First-principles data

| Crystal | System | Method | Remark | Interatomic distance between bonded W and H atoms [angstrom] | d_min(W–W) [angstrom] | Largest bonded W–W distance [angstrom] | Tungsten–carbon bond distance to the adsorbate [angstrom] |
|---|---|---|---|---|---|---|---|
| pristine W(110) | surface W atom (bonded to H and 10 W, and to C of the adsorbate; level with the adsorbate-free surface's top heavy atom; one of 3 alike) beside reacted AlMe3 (split into CH3Al (on W) and 2 × CH3 (on W)), θ = 0.88 nm⁻² | r2SCAN+rVV10 | other products may be lower | 2.21 | 2.70 | 3.14 | 2.43 |